DFT results

When 1T-HfSe2 (temperature: 300, doping: 20) is calculated with DFT-r2SCAN, the Fermi surface complexity factor at 300 K for an electron concentration of 10²⁰ cm⁻³ is 6.9, the peak σS² along the most favorable axis relative to σS² along the least favorable axis at equal n-type doping (300 K) is 25.9, the Fermi surface complexity factor at 300 K for a hole concentration of 10²⁰ cm⁻³ is 2.8 and the peak σS² along the most favourable axis relative to σS² along the least favourable axis at equal p-type doping (300 K) is 1.0.